{"formula": "tetragonal HfGeSe(1 0 0) surface", "sg": "P4/nmm", "case": "film 7.4 angstroms in thickness", "xc": "hybrid DFT (HSE06)", "calculated minimum vertical band gap [eV]": 0.175}
{"formula": "tetragonal NbRh2Zn(1 0 0) surface", "sg": "I4/mmm", "case": "film 4.0 angstroms in thickness", "xc": "PBEsol+DMFT", "largest paramagnetic-state d-shell local moment at long times [μB]": 0.245, "max. d-shell μ_inst [μB]": 1.734, "quasiparticle mass renormalisation": 1.157}
{"formula": "tetragonal LaPd4Sn2(1 0 0) surface", "sg": "P4_2/mnm", "case": "film 8.0 angstroms in thickness", "xc": "hybrid DFT (HSE06)", "remark": "doubtful: it includes the strain energy of another functional's geometry", "E_surf [J/m²]": 1.0}
{"formula": "tetragonal ScNi4As2", "sg": "P4_2/mnm", "case": "neutral V_Ni defect, 28-atom simulation cell, with respect to the elemental phases", "xc": "DFT (r2SCAN)", "E_f [eV]": 0.7}
{"formula": "MoRu6Co3", "sg": "P3m1", "xc": "DFT (r2SCAN)", "DOS near E_F (about ±0.4 eV) [states/eV per atom]": 0.899, "degree of spin polarisation around E_F [%]": -20.16, "maximum atom-resolved spin moment [μB]": 1.954}
{"formula": "rhombohedral Ca4La(11-20) surface", "sg": "R-3m", "case": "film 7.6 angstroms in thickness", "xc": "r2SCAN+SOC", "remark": "doubtful: it includes the strain energy of another functional's geometry", "E_surf [J/m²]": 0.6}
{"formula": "orthorhombic Ba3Au(1 1 0) surface", "sg": "Cmcm", "case": "film 12.6 angstroms in thickness", "xc": "DFT (PBEsol)", "workfunction [eV]": 2.4}
{"formula": "orthorhombic NbCl2BrI", "sg": "Immm", "case": "neutral V_I defect, cell size N_atoms = 30", "xc": "r2SCAN+D3(BJ)", "net magnetic moment of the simulation cell (spin only) [μB]": 1, "maximum atom-resolved spin moment [μB]": 0.166}